Computed values

crystal  symmetry  case  method  remark  result
TiN(100) (clean surface)  -  MoOF4 adsorbed on a full inhibitor layer of butanethiol (bound by BuSH → C4H9S* + ½ H2; 5.6 per nm²), 1.78 nm² cell  optB88-vdW//r2SCAN+rVV10  not checked against measurements; its electronic state is in doubt; the adsorbed precursor is ionized, so this holds only at about one per cell; the reference layer relaxed to a lower form  non-dissociative adsorption energy (negative if bound) -0.74 eV
gaseous Mo(C6H6)  -  name: (benzene)molybdenum  PBE0-D3(BJ)//ωB97X-D3(BJ)  not checked against measurements  vertical ionization energy 5.81 eV; adiabatic IE 5.81 eV; EA_vert 0.46 eV; AEA 0.51 eV; vertical detachment energy of the anion 0.49 eV
bare NiSi(010), in the setting Pnma, whose b is the shortest axis  -  C atom (bonded to 2 C and O, and to Ni of the surface) of intact adsorbed acetylacetone (enol), coverage 0.89 per nm²  RPBE ΔSCF on r2SCAN+rVV10 geometries  its lab check passed, but had no case like this; the thin slab distorts; the surface is metastable, as it has a lower form  binding energy Eb of the carbon 1s level with respect to the Fermi energy after calibration to one experimental line 286.11 eV
cubic AlSb  -  carbon dopant on an antimony site, charge -1, no free-carrier scattering, 1e20 defects/cm³, 300 K, relaxation-time approximation  PBEsol (partly with r2SCAN force constants) + T-matrix and Boltzmann transport  the same calculation in r2SCAN missed its lab check on dopants that give free carriers; the defect's scattering is probably a little low  ν at 50% cumulative κL 0.94 THz; cutoff phonon mean free path for 50% accumulation of κ_lat 710 nm
P diffusion along the Σ5 (310)[001] symmetric tilt grain boundary in fcc Cu  -  -  DFT (PBEsol)  the same calculation in r2SCAN missed its lab check  energy difference between substitutional P and the most stable state of P there 0.00 eV; E(P_Cu + V_Cu pair) − E(most stable P state there) 0.41 eV; ΔE of the P interstitial or interstitialcy vs. the most stable P configuration there 0.05 eV
freestanding anatase (I41/amd) TiO₂ (110) slab with 12 cation layers  -  bare  one-shot HSE06 on r2SCAN+rVV10 orbitals and geometries  not checked against measurements; one-shot gaps come out too wide in this compound; the k-mesh can miss a band edge  χ (mean of both faces) 3.71 eV; computed band-gap energy (counting any surface states) 4.26 eV
amorphous InGaZnO₄ quenched at 3 K/ps  -  Ga atom (bonded to 4 O; 2.66 Å from the defect) at an O vacancy holding two H (charge 0; as two H on metals; the missing O was bonded to 2 In and 1 Zn; nearest metals In at 2.0 Å, In at 2.1 Å, Zn at 2.2 Å, Ga at 2.9 Å and Zn at 3.3 Å)  LAK on r2SCAN geometries  such values missed their lab check; a learned potential made the glass  NQCC C_Q for Ga-71 21.0 MHz
adsorbed SiH₃Cl on bare W(110)  -  coverage 0.88 per nm², intact  r2SCAN+rVV10  at best metastable, as a reacted form is lower in r2SCAN+rVV10  length of the shortest adsorbate-to-surface Si-W bond 2.50 Å; length of the shortest adsorbate-to-surface H-W bond 1.81 Å; largest change in silicon-hydrogen bond length on adsorption 0.259 Å; largest change in silicon-chlorine bond length on adsorption -0.005 Å
gas-phase reaction Zr(N(CH3)2)4 + HOSiH2OSiH2OH → Zr(OSiH2OSiH2OH)(N(CH3)2)3 + HN(CH3)2  -  second reactant: a molecular model of a pair of neighbouring silanols; surface modeled: silica  collision theory for hard spheres 5 Å across  not checked against measurements; no saddle was found, and the real rate may be far lower; a proton relay through the neighboring OH wasn't searched, and can be far lower  decadic logarithm of an upper limit on the reaction rate constant in cm³ per molecule per second at 100 °C in the high-pressure limit -9.6; decadic logarithm of an upper limit on the reaction rate constant in cm³ per molecule per second at 200 °C in the high-pressure limit -9.6; decadic logarithm of an upper limit on the reaction rate constant in cm³ per molecule per second at 300 °C in the high-pressure limit -9.5; decadic logarithm of an upper limit on the reaction rate constant in cm³ per molecule per second at 400 °C in the high-pressure limit -9.5
C interstitial solute at the 86° (8 -9 1 5)/(4 -3 -1 -15) asymmetric GB in hcp-Ru  -  site ranked 44 of 84 from the most stable by a learned potential, 0.97 solute atoms per nm²  DFT (PBEsol)  not checked against measurements  energy of segregation from the most favorable bulk Ru site (negative for exothermic segregation) -0.60 eV
Ir(111), with a quarter layer of O in fcc hollows (2×2)  -  surface Ir atom (bonded to H and 9 Ir; 1.2 Å below the adsorbate-free surface's top heavy atom) beside reacted B2H6 (split into B2H4 (on Ir and O) and 2 × H (on Ir)), coverage 0.98 per nm²  RPBE ΔSCF on r2SCAN+rVV10 geometries  its lab check passed, but had no case like this; other products may be lower  binding energy Eb of the iridium 4f7/2 level with respect to the Fermi energy after calibration to one experimental line 60.42 eV; ΔBE(Ir 4f7/2) vs. the substrate peak -0.39 eV
PtSi  Pnma  (101) surface, outer planes as cut: Si/Si/Si/Si at depths of 0.0/0.7/1.5/2.2 Å, axes: 5.7 × 3.6 × 6.0 Å  rev-vdW-DF2  not checked against measurements  surface energy (at mid-range chemical potentials) 2.14 J m⁻²; surface energy (Si-poor limit) 2.42 J m⁻²; surface energy (Si-rich limit) 1.86 J m⁻²
gaseous cyclo[CH(CH(CH3)2)CH2CH2CH(CH3)CH2CH2]  -  10 Pa in 100 Pa of N2  unimolecular rate theory on r2SCAN-D4//PBE0-D3(BJ)  the same calculation in ωB97M-V missed its lab check on main-group rates; faster routes may be missing  upper-limit log10 k_tot (k_tot in s⁻¹), single-step unimolecular dissociation, all channels, 100 °C -20.5; upper-limit log10 k_tot (k_tot in s⁻¹), single-step unimolecular dissociation, all channels, 200 °C -11.6; upper-limit log10 k_tot (k_tot in s⁻¹), single-step unimolecular dissociation, all channels, 300 °C -5.8; upper-limit log10 k_tot (k_tot in s⁻¹), single-step unimolecular dissociation, all channels, 400 °C -1.7; temperature for an upper-limit total one-step unimolecular decomposition rate of 0.01 s⁻¹ 390 °C
LiRhIn₂ intermetallic  No. 225  r2SCAN structure  LAK  -  ballistic-limit conductance per cross-sectional area, current crossing the (001) plane 0.795 ×10¹⁵ S/m²; ballistic-limit conductance per cross-sectional area, current crossing the (110) plane 0.770 ×10¹⁵ S/m²; ballistic-limit conductance per cross-sectional area, current crossing the (111) plane 0.801 ×10¹⁵ S/m²
layered hexagonal (held flat) GaN with Y on 50% of the cation sites  -  stress-free, one quasi-random Ga24Y24N48 cell  r2SCAN meta-GGA  not checked against measurements  relative energy (wurtzite phase = 0) 149.3 meV per formula unit
gas-phase dissociation ZnEt(NHMe)⁻ → ZnEt⁻ + NHMe  -  -  ωB97M-V//ωB97X-D3(BJ)  not checked against measurements; the ion is at best metastable  0 K dissociation energy 2.00 eV